Simulation summary

crystal; case; theory; remark; result
SiH3 adsorbate on a tetragonal MoSi2(112) slab with Si termination and a pre-existing I adlayer of 6.5 atoms nm⁻²; periodic surface cell of 1.24 square nanometres; rev-vdW-DF2; "the surface itself rearranges; the layer has a lower arrangement that the search missed"; "net Bader charge on the adsorbate -0.28 e; work function change on adsorption -0.09 eV; highest harmonic wavenumber of the adsorbate 2210 cm-1"
Ni(CH2CHCH2)2 adsorbed on Al/Ni-terminated NiAl(110) precovered with 22.4 Ni per nm²; 0.94 nm² cell; rev-vdW-DF2; "the surface itself rearranges; the layer rearranges into a higher form than its reference, and a lower one may exist; an adsorbed state may be short-lived"; "net Bader charge on the adsorbate -0.39 e; work function change on adsorption -1.19 eV; highest harmonic wavenumber of the adsorbate 3042 cm-1"
Pt(PF3)3 adsorbed on Pt(111); -; rev-vdW-DF2; some starts fell apart, so it may be short-lived; "net Bader charge on the adsorbate 0.29 e; work function change on adsorption (one adsorbate per 1.69 nm²) -0.45 eV; highest harmonic wavenumber of the adsorbate 868 cm-1"
AlH(CH3) adsorbed on Al/Ir-terminated IrAl(110) precovered with 7.8 CH3 per nm²; 1.02 nm² cell; rev-vdW-DF2; "the surface itself rearranges; the layer rearranges into a higher form than its reference, and a lower one may exist"; "net Bader charge on the adsorbate 1.03 e; work function change on adsorption -0.17 eV; highest harmonic wavenumber of the adsorbate 3012 cm-1"